orthorhombic NbW₃S₈ (Pmm2, orthorhombic) by rev-vdW-DF2 -> density of states N(E) averaged over approximately EF ± 0.4 eV 0.226 states/eV per atom
orthorhombic Ti₂WMoSi₄ (Pmm2, orthorhombic), Sb atom occupying a Si lattice site (next to 2 Mo, 6 Si, 3 Ti and 1 W), 25% Sb doping by PW91 -> density of states N(E) averaged over approximately EF ± 0.4 eV 0.605 states/eV per atom
Sn5Ge (P1), In substituting for Sn (site 8 of 10), 1 in 20 by DFT (PBE) -> density of states N(E) averaged over approximately EF ± 0.4 eV 0.169 states/eV per atom
D03 Fe₃Ni by DFT-LDA -> density of states N(E) averaged over approximately EF ± 0.4 eV 1.169 states/eV per atom, spin polarization near the Fermi level -48.43 %, highest spin magnetic moment among all atomic sites 2.634 μB
monoclinic HfTi₂Nb₂N₅ (C2/m, monoclinic), neutral N vacancy (next to 2 Hf, 1 Nb and 3 Ti), 30-atom supercell by DFT (PBEsol) -> density of states N(E) averaged over approximately EF ± 0.4 eV 0.423 states/eV per atom
B2 ScAl (Pm-3m, cubic) by DFT (PBEsol) -> density of states N(E) averaged over approximately EF ± 0.4 eV 0.518 states/eV per atom
tetragonal YFeCoB₂ (I-4m2, tetragonal) by r2SCAN meta-GGA -> density of states N(E) averaged over approximately EF ± 0.4 eV 0.456 states/eV per atom
LaB2C2 (P4/mbm), P substituting for C, 25% P by r2SCAN meta-GGA -> density of states N(E) averaged over approximately EF ± 0.4 eV 0.199 states/eV per atom